crystal & case & theory & remark & out-of-plane polar shift between the cation and anion sublattices at cation layer 13 [Å] & out-of-plane polar shift between the cation and anion sublattices at cation layer 14 [Å] & out-of-plane polar shift between the cation and anion sublattices at cation layer 15 [Å] & out-of-plane polar shift between the cation and anion sublattices at cation layer 16 [Å] & out-of-plane polar shift between the cation and anion sublattices at cation layer 17 [Å] \\
\hline
short-circuited Fe(001)/KNbO₃(001)/Fe(001) capacitor with a tetragonal P4mm film & 17-cation-plane film with NbO₂ terminations, bcc Fe matched to the film in-plane lattice, sharp interfaces, single domain, planes counted along the polarization direction & r²SCAN+rVV10 & not checked against measurements & 0.09 & 0.05 & 0.08 & 0.03 & 0.05 \\